Crystal	Case	Functional	Remark	Result
wurtzite BeO with Mg on 8.33% of the cation sites	stress-free, one quasi-random Be44Mg4O48 cell	r2SCAN+rVV10	not checked against measurements	unit-cell parameter a 2.741 angstrom; c-axis length 4.413 angstrom
gaseous cyclo[C(C(CH3)2)CHCHC(CH2)CHCH]	10 Pa in a N$_{2}$ background of 100 Pa	unimolecular rate theory on ωB97M-V//PBE0-D3(BJ)	this method missed its lab check on main-group rates; faster routes may be missing	upper bound on the total one-step unimolecular decomposition rate constant, as log10(k/s⁻¹), at 100 °C -21.8; upper bound on the total one-step unimolecular decomposition rate constant, as log10(k/s⁻¹), at 200 °C -13.6; upper bound on the total one-step unimolecular decomposition rate constant, as log10(k/s⁻¹), at 300 °C -8.2; upper bound on the total one-step unimolecular decomposition rate constant, as log10(k/s⁻¹), at 400 °C -4.4; temperature giving an upper bound of 0.01 s⁻¹ on the total first-order rate constant for one-step unimolecular decomposition 485 °C
Mg at the coincidence heterointerface formed by Ta-terminated trigonal Ta$_{2}$N(0001) and Cu(111)	on the most strongly compressed Cu site, 0.72 nm²/solute, 13:9 matched surface cells, rotated 13.9°, Ta$_{2}$N strained by -1.2%/-1.2%	r2SCAN	not checked against measurements; an idealized interface, with no sites tried inside the Ta2N	energy change on moving the solute from a substitutional site in bulk Cu to the segregation site 0.56 eV
amorphous SiO2 with 4.1 OH per nm²	Si atom (in a molecule with no bond to the surface; bonded to N and 3 C) of intact adsorbed trimethyl(pyrrolidino)silane, coverage 0.69 per nm²	PBEsol ΔSCF on r2SCAN+rVV10 geometries	its lab check passed, but had no case like this; one small patch, and a learned potential made the glass; the surface is metastable, as it has a lower form; at best metastable, as a reacted form is lower	Si 2p3/2 binding energy (referenced to the vacuum level of the adsorbate-free surface, calibrated to one measured line) 106.34 eV; Si 2p3/2 core-level shift with respect to the substrate line -2.25 eV
zirconium silicate model compound Si(OH)$_{3}$-OZr(OH)$_{3}$ undergoing Si–O rupture through acidic hydrolysis with H$_{3}$O⁺ in aqueous medium	with 3 extra explicit water molecules and 1 M etchant, via an associative route	ωB97M-V/SMD//B3LYP-D4	this method missed its lab check; includes the metal's uptake of water; the metal may hold too few waters; forms with a further bridge, which can be much lower, were left out	E$_{el}$(product complex) − E$_{el}$(separated reactants) -117.1 kJ mol⁻¹
the reaction MoF2* → MoF* + F* on Mo/N-terminated β-Mo2N(001)	-	rev-vdW-DF2	-	d$_{TS}$(Mo-F), breaking bond 2.72 angstrom; imaginary frequency of the transition state (magnitude, rigid slab) 33 cm^-1; transition-state net Bader charge of the adsorbate -0.63 e; ZPE difference between transition state and initial state -0.03 eV
bilayer of GaSe-type In2SSe (Se-In-In-S from the bottom) on InSe in AbbA CbbC stacking	anion positions in capital letters, lowest plane first, strained to remove the lattice mismatch	HSE06 on r2SCAN+rVV10 geometries	not checked against measurements	valence band edge E$_{v}$ relative to the upper vacuum level (at fractional position 0.19 along the line from Γ to K) -6.398 eV; projected weight of the highest-energy valence band state on layer 1 from the bottom 50 %; projected weight of the highest-energy valence band state on layer 2 from the bottom 50 %; vacuum-aligned CBM at the Gamma point (top-side vacuum reference) -4.477 eV; CBM weight on layer 1 from the bottom 34 %; CBM weight on layer 2 from the bottom 66 %
AlN(0001), with NH2 on three in four of the top Al atoms and NH3 on the rest	reaction Ru(tmm)(CO)3 → Ru(tmm)(CO)2* + CO (Ru(tmm)(CO)3 = tricarbonyl(trimethylenemethane)ruthenium), 1.00 nm² cell	r2SCAN+rVV10	not checked against measurements; the polar slab has an unscreened field	energy change of reaction from isolated reactants to adsorbed products 0.58 eV; reaction energy including product desorption, relative to the separated reactants 0.76 eV; by-product desorption energy 0.17 eV